Calculated properties

According to one-shot HSE06 on r²SCAN+rVV10 orbitals and geometries, a vacuum-separated HfO2 (001) slab containing 6 cation layers and constructed from the monoclinic structure (space group P21/c) (each face with 2 extra O in peroxide form per 26 Å² surface cell) (remark: not checked against measurements) has a surface energy (mean of both faces, relative to the crystal and free O2 at 0 K) of 2.18 J/m², an E_form from bulk monoclinic P21/c and free molecular O2 at 0 K of 597.6 meV per cation, an oxygen adsorption energy E_ads per adatom in the peroxo configuration, with respect to the clean film and O2 (exothermic if negative) of 0.463 eV and an ionisation energy minus that of the adsorbate-free film (taken from the bulk valence band edge, mean of both sides) of 1.12 eV. According to r²SCAN on r²SCAN+rVV10 geometries, a vacuum-separated ZrO2 (-111) slab containing 5 cation layers and constructed from the monoclinic structure (space group P21/c) (H2O coverage of 6 per 44 Å² on each side) (remark: the same calculation in r2SCAN+rVV10 missed its lab check) has a surface energy (mean of both faces, relative to the crystal and free H2O at 0 K) of -0.86 J/m² and an energy of adsorption on the initially bare film, per H2O (negative when energetically favoured) of -0.925 eV. According to HSE06 on r²SCAN+rVV10 geometries, a vacuum-separated Hf0.5Zr0.5O2 (100) slab containing 6 cation layers and constructed from the monoclinic structure (space group P21/c) (alternating Hf and Zr planes, 1 H2O adsorbed per 27 Å² cell on each surface) (remark: the same calculation in r2SCAN+rVV10 missed its lab check) has a surface energy (mean of both faces, relative to the crystal and free H2O at 0 K) of 0.73 J/m² and an energy of adsorption on the initially bare film, per H2O (negative when energetically favoured) of -1.684 eV.